DFT results

Formula  Space group  System  Method  Remark  Result
Al4Zr2C5  C2/m  Li substituting for Al (site 2 of 2), 1 in 12  HSE06 hybrid DFT  -  substitution energy 3.4 eV
orthorhombic Ca₄SeTe₃  Cmmm  point defect S_Se, 1 out of 4  r²SCANh  -  calculated widest gap near the Fermi level 2.426 eV; calculated gap between filled and empty levels 2.426 eV
Mg2Co3CuO6  Pm  -  DFT (PBEsol)  not the ground state  calculated band gap 0.0 eV
trigonal Cs₂PdTeO₆ (112̄0)  P3̄m1  t_film = 6.4 Å  HSE06 hybrid DFT  -  calculated band gap 3.8 eV
CaInAs  P4/nmm  -  PET-OMAD-S (machine-learned potential)  -  volume 26 Å³ per atom
MgZrPd₂  -  thin film exposing the (110) face, thickness ≈ 9 Å  DFT (PBEsol)  doubtful  density of states within about 0.2 eV of the Fermi level 0.696 states/eV per atom
Ti6Ga2C  Fm-3m  Al substituting for Ga, 1 in 8  HSE06 hybrid DFT  -  density of states within about 0.4 eV of the Fermi level 0.666 states/eV per atom; spin polarisation near the Fermi level -18.97 %; net spin moment of the cell 11.72 μB; largest spin moment on one atom 0.307 μB
orthorhombic K₃AuSn₄  Pmmn  point defect Bi_Sn (site 2 of 2), 1 out of 16  HSE06 hybrid DFT  -  calculated gap between filled and empty levels 0.000 eV